Crystal & Symmetry & System & Theory & Result \\
\hline
β-CuGaO2 & - & -2.4% strain applied along the [001] axis & mBJ & onset of strong absorption (10 per μm) 2.641 eV; reflectance at 589 nm 13.23 %; refractive index at 589 nm 2.079; extinction coefficient at 589 nm 0.323; refractive index at 193 nm 1.798; extinction coefficient at 193 nm 0.488 \\
GaBN2 & P-6m2 & 2 GPa & rev-vdW-DF2 & mean electron mass 0.47 m_e \\